- amorphous SiO2 with one OH group to six Si (modelled as Si36O75H6), one triplet O2 molecule, at one cell's lowest site, centred 2.9 Å from the nearest atom of the undisturbed glass, closest contact O to H 2.89 Å, at rest: r2SCAN+rVV10 (remark: the glass is a bond-switching model; the search can miss sites where the gas takes an electron or reacts) molecular Bader charge -0.02 e, fraction of the free-molecule spin retained on the molecule 0.99, molecular bond length d 1.225 Å, displacement of the most displaced atom of the amorphous host 0.06 Å, ΔE_strain of the amorphous host 0.01 eV
- Cl at the Σ3 (110) twist grain boundary in bcc Mo, one solute atom per 0.84 nm²: r2SCAN (remark: only its sign was checked against measurements) change in ideal work of separation per segregant atom, Rice-Wang thermodynamic model, segregant at its most favourable site on either fracture surface (negative if embrittling) -5.67 eV, change in the Griffith work of interfacial separation due to the solute (most stable site on either fracture surface) -1.08 J/m^2
- the reaction CH2C(C)O* → CH2CO* + C* on Rh(111): optB88-vdW//rev-vdW-DF2 (remark: the same calculation in rev-vdW-DF2 missed its lab check) E_a from the adsorbed reactant 0.54 eV
- Si–Si bond scission in Si(SiH3)F2-SiH3 (Si cluster model) by aqueous F⁻ in the presence of NH4⁺, extra explicit H2O: 3, etchant: 1 mol/L, preassociated, mechanism: associative: PBE0-D3(BJ)/SMD//B3LYP-D4 (remark: this method missed its lab check; no saddle was found, so a constrained structure stands in for it) ΔG of TS1 for Si-F bond formation at 25 °C with respect to the separate reactants 29.5 kJ mol⁻¹
- the gas-phase dissociative ionization e⁻ + RuO(OH) → Ru(OH)⁺ + O + 2 e⁻: B2GP-PLYP-D3(BJ)//ωB97X-D3(BJ) (remark: not checked against measurements; a ground state's spin is unsure) 0 K thermochemical limit for the reaction 13.16 eV
- manganese–tin neutral-atom pair in isolation, lowest electronic state found, unrestricted calculation: scalar-relativistic CCSD(T) (remark: unlike r2SCAN's) number of spin-up minus spin-down electrons with the atoms 1.4 Å apart 1, number of spin-up minus spin-down electrons with the atoms 1.5 Å apart 3, number of spin-up minus spin-down electrons with the atoms 1.6 Å apart 3
- Ru(0001), with a full layer of H in fcc hollows, O atom (in C4H9O; bonded to C, and to 3 Ru of the surface) of reacted butanal (turned into C4H9O (with H from the slab, on Ru)), coverage 0.99 per nm²: RPBE ΔSCF on r2SCAN+rVV10 geometries (remark: not checked against measurements; other products may be lower) core-level O 1s binding-energy shift (relative to O bonded to C in gaseous butanal, after adding the adsorbate-free surface's work function) -2.04 eV
- (0001) surface of graphite, one impact of a neutral 36 eV Ar atom, incident along the normal, aimed at a point 0.1 Å from the middle of the widest gap between the top atoms, on a line that passes 1.32 Å from C at the top and 1.36 Å from C at the top, slab at 0 K: r2SCAN molecular dynamics (remark: one trajectory, not a mean) d_max(Ar) below the top atom of the target (negative above it) -0.60 Å, shortest distance reached between the projectile and any carbon atom 1.82 Å, maximum recoil energy of any C target atom 2.92 eV
- amorphous In-Zn mixed oxide with a molar In-to-Zn ratio of 1:3, O atom (of a hydroxyl; neighbours Zn at 2.04 Å (which has 5 O), Zn at 2.10 Å (4 O), In at 2.32 Å (6 O); H at 0.970 Å; 0.97 Å from the defect) at interstitial H (charge +1; as a hydroxyl; nearest metals Zn at 2.4 Å, Zn at 2.4 Å, Zn at 2.4 Å, In at 2.5 Å and In at 2.7 Å): r2SCAN (remark: not checked against measurements; a learned potential made the glass; without the cell's charged background, about 0.2 eV higher per unit of positive charge; with the core hole its sign may differ) O 1s binding energy shift in the initial-state approximation, relative to the O mean in the pristine film 0.78 eV, initial-state contribution to the O 1s binding energy shift, referenced to the same atom with no defect present 1.31 eV
- cadmium–rhenium neutral-atom pair in isolation, lowest potential curve found, separated-atom asymptote set to zero: scalar-relativistic CCSD(T) (remark: not checked against measurements; lacks spin-orbit coupling, which matters here) interaction energy at a separation of 1.1 Å 173.9 eV, interaction energy at a separation of 1.2 Å 114.0 eV, interaction energy at a separation of 1.3 Å 76.05 eV, interaction energy at a separation of 1.4 Å 51.59 eV, interaction energy at a separation of 1.5 Å 35.56 eV, interaction energy at a separation of 1.6 Å 24.40 eV
- Nd-substituted wurtzite AlN (8.33% cation-site substitution), stress-free, Al44Nd4N48 SQS supercell, one configuration: r2SCAN+rVV10 effective coordination of Al atoms 4.0, d_mean(Al), bond length 1.902 Å, effective coordination of Nd atoms 4.1, d_mean(Nd), bond length 2.271 Å, effective coordination of N atoms 3.8, d_mean(N), bond length 1.907 Å
- 3C polytype of SiC (F-43m) with bismuth substituting for 6.25% of the silicon at a dopant density of 3.0×10²¹ cm⁻³, neutral dopants arranged periodically, fixed undoped r2SCAN cell, without spin-orbit interaction: TASK on r2SCAN geometries (remark: not checked against measurements) host-core-aligned shift of the valence band maximum (VBM) with doping -0.118 eV, spectral weight retained by the valence band edge 91 %, projection of the VBM state onto Bi 3.3 %, ΔE_C on doping (host-core aligned) -0.113 eV, remaining spectral weight at the bottom of the conduction band 93 %, Bi character at the bottom of the conduction band 9.4 %
- amorphous InGaZnO4 with a surface OH concentration of 6.9 per nm², reaction O-H* + O-SiMe2(NMe2)* → (O)2SiMe2* + HNMe2 (later ligand exchange; following O-H* + SiMe2(NMe2)2 → O-SiMe2(NMe2)* + HNMe2; the grafted Si is bonded to one O of the surface), 1.16 nm² supercell: ωB97M-V//r2SCAN+rVV10 (remark: not checked against measurements; one patch of a glass that a learned potential made) energy change of reaction to the separated products at the most favorable site identified 0.20 eV
- protonolysis reaction SiH2Cl2(g) + HI(g) → SiH2ClI(g) + HCl(g): transition-state theory with Eckart tunneling on PW6B95-D3(BJ)//ωB97X-D3(BJ) (remark: the same calculation in ωB97M-V missed its lab check on rates) log10 rate constant (cm3 molecule-1 s-1, 100 °C, high-P limit) -33.6, log10 rate constant (cm3 molecule-1 s-1, 200 °C, high-P limit) -29.2, log10 rate constant (cm3 molecule-1 s-1, 300 °C, high-P limit) -26.3, log10 rate constant (cm3 molecule-1 s-1, 400 °C, high-P limit) -24.3
- reactant complex of the gas-phase ligand exchange Cu(acac)2 + BH3 → CuH(acac) + BH2OC(CH3)(CHC(CH3)(O)), doublet; acac: acetylacetonate: ωB97X-D3(BJ) boron–oxygen distance for the bond that the reaction forms 3.07 Å, Mayer bond order of the B–O bond formed in the reaction 0.00
- Ta (Im-3m), free-standing 1.52 nm diameter [100] nanowire, 33-atom repeat unit, axial transport at 300 K: r2SCAN (remark: not checked against measurements; a slightly lower magnetic state may exist) ballistic quantum conductance at ΔE_F = -0.2 eV 26.1 G₀, ballistic quantum conductance at ΔE_F = -0.1 eV 25.9 G₀, ballistic quantum conductance at ΔE_F = +0.1 eV 26.2 G₀, ballistic quantum conductance at ΔE_F = +0.2 eV 24.5 G₀
- gas-phase reaction SnBr4 → SnBr3 + Br: ωB97M(2)//PBE0-D3(BJ) reaction enthalpy for bond cleavage at 298 K 294.0 kJ mol⁻¹
- gaseous Zn(NMe2)⁺, triplet, cation of: (dimethylamido)zinc: ωB97X-D3(BJ) Hirshfeld charge on Zn 0.59 e, net charge on the dimethylamino ligand from Hirshfeld population analysis 0.41 e, Zn Hirshfeld spin population 0.89, Hirshfeld spin density on the NMe2 ligand 1.11
- the gas-phase dissociative electron attachment e⁻ + ZrCl4(thf) → ZrCl3(thf)⁻ + Cl, thf: tetrahydrofuran: PBE0-D3(BJ)//ωB97X-D3(BJ) (remark: not checked against measurements; a ground state's spin is unsure) 0 K thermochemical limit for the reaction 4.12 eV
- gas-phase reaction B(OH) → B + OH: a collision-limit estimate on ωB97M(2)//PBE0-D3(BJ) (remark: not checked against measurements) log10 of the upper limit to the high-pressure-limit rate constant (s⁻¹) at 200 °C -56.7, log10 of the upper limit to the high-pressure-limit rate constant (s⁻¹) at 300 °C -43.9, log10 of the upper limit to the high-pressure-limit rate constant (s⁻¹) at 400 °C -35.0
- TiN(111) with a complete O monolayer at the would-be N positions and 1/3 ML of H bound to O, N atom (in NH3, which has no bond to the surface; bonded to 3 H; accepting an H bond from O) of reacted NH2 (turned into NH3 (with H from the slab, with no bond to the surface)), areal coverage of 1.08 per square nanometer: r2SCAN+rVV10 (remark: an idealized termination; other products may be lower) min. N-H bond distance 1.01 Å, longest N-H bond distance 1.02 Å, d(H···A) of the H-bond accepted from O 1.50 Å, vertical distance above the highest heavy atom of the adsorbate-free surface 2.2 Å
- the gas-phase dissociation BCl2(OH2)⁻ (in loosely held pieces) → BCl2⁻ + H2O: ωB97M-V//ωB97X-D3(BJ) (remark: not checked against measurements) ΔE of dissociation at 0 K 0.56 eV
- β-Ga2O3, substitutional Na on the Ga site, 4i Wyckoff site, 6 O neighbours, mean distance 1.99 Å: DD-RSH-CAM r_min(Na–O), charge state q = +4 2.09 Å, Na displacement from the ideal lattice site, charge state +4 0.17 Å, r_min(Na–O), charge state q = +3 2.15 Å, Na displacement from the ideal lattice site, charge state +3 0.87 Å, r_min(Na–O), charge state q = +2 2.13 Å, Na displacement from the ideal lattice site, charge state +2 0.45 Å
- an isolated pair of neutral S and Cr atoms, lowest electronic state found, positive if the Cr end is positive: scalar-relativistic r2SCAN electric dipole moment μ(r = 0.5 Å) 3.62 D, electric dipole moment μ(r = 0.6 Å) 1.53 D, electric dipole moment μ(r = 0.7 Å) 1.15 D, electric dipole moment μ(r = 0.8 Å) 2.40 D, electric dipole moment μ(r = 0.9 Å) 2.35 D, electric dipole moment μ(r = 1 Å) 1.82 D
- reaction Al(Me-amd)(CH3)* → Al(CH3)* + Me-amd* on Ni(111), Me-amd: N,N'-dimethylacetamidinate: RPBE//rev-vdW-DF2 (remark: this method puts whole depositions too far uphill) ΔE_r (each adsorbed species calculated separately) -0.10 eV
- W(NtBu)2(NMe2)2 adsorbed on bare monoclinic HfO2(-111), undissociated, 0.57 molecules/nm²: r2SCAN+rVV10 net QTAIM charge of the adsorbate 0.05 e, adsorbate-induced shift of the vacuum level -1.13 eV
- Ta(NH)I4_ad + H_ad → Ta(NH)I3_ad + HI_ad on TaN(10-11) (ε phase, N-terminated): harmonic transition-state theory on optB88-vdW//rev-vdW-DF2 (remark: the same calculation in rev-vdW-DF2 missed its lab check on barriers; a much lower path may exist; a reactant or product has no intact minimum) common logarithm of the rate constant of the forward reaction in s⁻¹ per site, at 200 °C and unit coverages -16.8, common logarithm of the rate constant of the forward reaction in s⁻¹ per site, at 300 °C and unit coverages -11.5, common logarithm of the rate constant of the forward reaction in s⁻¹ per site, at 400 °C and unit coverages -7.7
- Cu2O(100) surface bearing 5.6 bridging OH groups per nm², representing the native oxide of copper, reaction O-H* + AlMe2(OiPr) → O-AlMe2* + iPrOH (AlMe2(OiPr) = isopropoxodimethylaluminium), surface cell area 1.43 nm²: rev-vdW-DF2//r2SCAN+rVV10 (remark: not checked against measurements) reaction energy from the separated reactants to the adsorbed products -1.77 eV, reaction energy from the separated reactants to the separated products -0.61 eV, by-product desorption energy 1.17 eV
- gas-phase oxidative addition Rh(C2H4)2(acac) + SiH4 → RhH(C2H4)2(SiH3)(acac), acac: acetylacetonate: transition-state theory with Eckart tunneling on PW6B95-D3(BJ)//ωB97X-D3(BJ) (remark: the same calculation in ωB97M-V missed its lab check on rates; may be far slower at low pressure) log10 rate constant (cm3 molecule-1 s-1, 100 °C, high-P limit) -18.2, log10 rate constant (cm3 molecule-1 s-1, 200 °C, high-P limit) -17.2, log10 rate constant (cm3 molecule-1 s-1, 300 °C, high-P limit) -16.5, log10 rate constant (cm3 molecule-1 s-1, 400 °C, high-P limit) -16.0
- protonolysis reaction ZrCl4(g) + N2H4(g) → Zr(NH2NH)Cl3(g) + HCl(g): ωB97X-D3(BJ) newly formed Zr–N bond distance in product 1 1.99 Å, first-product Mayer bond order for the newly created Zr–N bond 1.32, first product's Hirshfeld charge on zirconium 0.61 e, H-Cl bond length in the second product (bond formed by the reaction) 1.28 Å, BO_Mayer(H–Cl) of the new bond in product 2 0.99
- β-Si3N4 (P63/m), Ta at an interstitial site, charge 0, spin 1/2, about S6 symmetry, nucleus: Ta with 6 N at 2.44 Å and 6 Si at 2.76 Å, part of the defect and with the most spin: DD-PBE0 on HSE06 geometries (remark: transition-metal guests' couplings missed their lab check; much of the isotropic part may be the PAW potential's error; the PAW potential made test molecules' isotropic parts too large; the orbital term is left out, and may be large; the isotropic part lacks core polarization) A_iso(¹⁸¹Ta) 1745 MHz
- Pd(111) with one Pd atom 2.3 Å below the surface replaced by Pt: RPBE on rescaled rev-vdW-DF2 geometries (remark: the same calculation in rev-vdW-DF2 missed its lab check on pure metals) ΔE_sub (Pt from Pt(s), Pd to Pd(s)) -0.05 eV, seg. energy (ref. like site at depth 4.5 Å, negative favors this site) 0.04 eV